Computed values

[r2SCAN meta-GGA] GaPd2Mg3 (P4/mmm): width of the hyperbolic region = 0.00 eV, average interband contribution to Im(ε) in the 800–2500 nm range = 42
[r2SCAN+rVV10] Bi4Hf (P4/mcc): width of the hyperbolic region = 0.00 eV, average interband contribution to Im(ε) in the 800–2500 nm range = 41
[r2SCAN meta-GGA] Ga6Zn6Mg (Immm): width of the hyperbolic region = 0.00 eV, average interband contribution to Im(ε) in the 800–2500 nm range = 125
[r2SCAN meta-GGA] Hf6ZnIn2 (P-62m): width of the hyperbolic region = 0.00 eV, average interband contribution to Im(ε) in the 800–2500 nm range = 23
[r2SCAN meta-GGA] Ag2LaCa2 (P4/mbm): width of the hyperbolic region = 0.00 eV, average interband contribution to Im(ε) in the 800–2500 nm range = 36
[r2SCAN meta-GGA] NbTa4Ti2 (P-1): width of the hyperbolic region = 0.00 eV, average interband contribution to Im(ε) in the 800–2500 nm range = 56
[r2SCAN meta-GGA] GaSr (Pnma): width of the hyperbolic region = 0.00 eV, average interband contribution to Im(ε) in the 800–2500 nm range = 18
[r2SCAN meta-GGA] ZnNiAc (P-6m2): width of the hyperbolic region = 0.00 eV, average interband contribution to Im(ε) in the 800–2500 nm range = 45
[r2SCAN meta-GGA] SrMg2In4 (I4/mmm): width of the hyperbolic region = 0.00 eV, average interband contribution to Im(ε) in the 800–2500 nm range = 52
[r2SCAN meta-GGA] Sn2Au4Ca3 (C2/m): width of the hyperbolic region = 0.00 eV, average interband contribution to Im(ε) in the 800–2500 nm range = 28
[r2SCAN meta-GGA] HfCu6Si2 (P4/mmm): width of the hyperbolic region = 0.00 eV, average interband contribution to Im(ε) in the 800–2500 nm range = 41
[r2SCAN meta-GGA] NbZr5 (P-62m): width of the hyperbolic region = 0.00 eV, average interband contribution to Im(ε) in the 800–2500 nm range = 49